DFT results

According to PET-OMat-S+D3(BJ) (machine-learned potential), trigonal Ga2SiTe (P3m1) has a lowest Γ-point phonon frequency excluding acoustic modes (imaginary reported as negative) of 46.57 1/cm. At the r²SCAN level, Na3OCl (Pm-3m) (+2% biaxial strain in the (001) plane) shows a lowest Γ-point phonon frequency excluding acoustic modes (imaginary reported as negative) of 61.86 1/cm, an average ε_∞ of 2.651, an orientationally averaged refractive index in the long-wavelength limit of 1.628 and a birefringence n_∥ − n_⊥ relative to the optic axis of -0.006. According to GGA-PBE, CsRb (P4/mmm) (-2.4% biaxial strain in the (001) plane) has a lowest Γ-point phonon frequency excluding acoustic modes (imaginary reported as negative) of 33.66 1/cm. According to PET-OMAD-S (machine-learned potential), monoclinic In2Ga5P2Sb5 (Cm) has a lowest Γ-point phonon frequency excluding acoustic modes (imaginary reported as negative) of 31.87 1/cm. At the PET-OMAD-S (machine-learned potential) level, hexagonal TiMoN2 (P-6m2) shows a lowest Γ-point phonon frequency excluding acoustic modes (imaginary reported as negative) of 229.6 1/cm. At the PBE+D3 level, tetragonal LiBi (P4/mmm) (at 4 GPa) shows a lowest Γ-point phonon frequency excluding acoustic modes (imaginary reported as negative) of 245.7 1/cm. At the PET-OMat-S (machine-learned potential) level, WC-type NbN (P-6m2) shows a lowest Γ-point phonon frequency excluding acoustic modes (imaginary reported as negative) of 520.8 1/cm. According to PBE+D3, trigonal SrCd2As2 (P-3m1) (+2.4% biaxial strain in the (0001) plane) has a lowest Γ-point phonon frequency excluding acoustic modes (imaginary reported as negative) of 57.22 1/cm. At the SevenNet-0 (machine-learned potential) level, a sheet of HfSSe shows a lowest Γ-point phonon frequency excluding acoustic modes (imaginary reported as negative) of 103.9 1/cm. According to r²SCAN, wurtzite AlAs has a lowest Γ-point phonon frequency excluding acoustic modes (imaginary reported as negative) of 76.63 1/cm. At the PBE+D3(BJ) level, Ga2SeS (P-3m1) shows a lowest Γ-point phonon frequency excluding acoustic modes (imaginary reported as negative) of 23.65 1/cm. According to GFN1-xTB (tight binding), InN has a lowest Γ-point phonon frequency excluding acoustic modes (imaginary reported as negative) of 67.87 1/cm. According to MACE-MPA-0 (machine-learned potential), In3Au5Se4 (C2/m) has a lowest Γ-point phonon frequency excluding acoustic modes (imaginary reported as negative) of -53.05 1/cm. According to RPBE, orthorhombic Ga (Cmce) (-3.6% biaxial strain in the (001) plane, other dimensions held) has a lowest Γ-point phonon frequency excluding acoustic modes (imaginary reported as negative) of 53.08 1/cm. According to GGA-PBEsol, KLaTi2O6 (P4/mmm) (+1.2% shear strain between [100] and [001]) has a lowest Γ-point phonon frequency excluding acoustic modes (imaginary reported as negative) of 32.70 1/cm, an average ε_∞ of 6.462 and an orientationally averaged refractive index in the long-wavelength limit of 2.542. At the MACE-MPA-0 (machine-learned potential) level, Ge2Sc2Se2Te3 (Cm) shows a lowest Γ-point phonon frequency excluding acoustic modes (imaginary reported as negative) of -52.06 1/cm. According to GGA-PBEsol, orthorhombic Al4PAs3 (Pmm2) (+2% biaxial strain in the (001) plane) has a lowest Γ-point phonon frequency excluding acoustic modes (imaginary reported as negative) of 88.04 1/cm. At the rev-vdW-DF2 level, hexagonal BN (P-6m2) (+1.5% shear strain between [1-100] and [0001]) (remark: doubtful: differences from other cells or methods may come from unequal k-meshes, smearings or other settings) shows a lowest Γ-point phonon frequency excluding acoustic modes (imaginary reported as negative) of 49.70 1/cm. At the SevenNet-l3i5 (machine-learned potential) level, tetragonal La2MnFeSi2 (P-4m2) shows a lowest Γ-point phonon frequency excluding acoustic modes (imaginary reported as negative) of 79.91 1/cm. According to PET-OMat-S (machine-learned potential), K2CuClBr2 (P3m1) has a lowest Γ-point phonon frequency excluding acoustic modes (imaginary reported as negative) of -56.30 1/cm. At the PET-OMat-S (machine-learned potential) level, rhombohedral AuScTe2 (R3m) shows a lowest Γ-point phonon frequency excluding acoustic modes (imaginary reported as negative) of 19.23 1/cm. At the PET-OMat-S (machine-learned potential) level, WZrRuN3 (P-6) shows a lowest Γ-point phonon frequency excluding acoustic modes (imaginary reported as negative) of -155.7 1/cm. According to LDA, orthorhombic SiSn (Pmma) (-2.4% biaxial strain in the (001) plane, other dimensions held) (remark: doubtful) has a lowest Γ-point phonon frequency excluding acoustic modes (imaginary reported as negative) of 36.94 1/cm. At the AM05 level, TlGaSSe (R3m) shows a lowest Γ-point phonon frequency excluding acoustic modes (imaginary reported as negative) of 42.20 1/cm. According to PET-OMat-S (machine-learned potential), rhombohedral In4GaSb2As3 (R3m) has a lowest Γ-point phonon frequency excluding acoustic modes (imaginary reported as negative) of 27.28 1/cm. At the LDA level, tetragonal MnFe (P4/mmm) (-1.5% biaxial strain in the (100) plane) (remark: doubtful) shows a lowest Γ-point phonon frequency excluding acoustic modes (imaginary reported as negative) of 181.9 1/cm. According to PET-OMat-S+D3(BJ) (machine-learned potential), trigonal Zn2Cl3Br (P3m1) has a lowest Γ-point phonon frequency excluding acoustic modes (imaginary reported as negative) of 24.69 1/cm. At the MACE-MPA-0 (machine-learned potential) level, In5GaN6 (Pmm2) shows a lowest Γ-point phonon frequency excluding acoustic modes (imaginary reported as negative) of 62.97 1/cm. At the r2SCAN+D3(BJ) level, orthorhombic In3PSb2 (Imm2) shows a lowest Γ-point phonon frequency excluding acoustic modes (imaginary reported as negative) of 43.89 1/cm. At the LDA level, Na2H (P-3m1) shows a lowest Γ-point phonon frequency excluding acoustic modes (imaginary reported as negative) of 91.38 1/cm. According to GGA-PBEsol, trigonal InAlN2 (P3m1) (+2.25% uniaxial strain along [1-100]) has a lowest Γ-point phonon frequency excluding acoustic modes (imaginary reported as negative) of 142.6 1/cm. According to PBE+D3, GaP (+1% uniaxial strain along [110]) has a lowest Γ-point phonon frequency excluding acoustic modes (imaginary reported as negative) of 346.6 1/cm.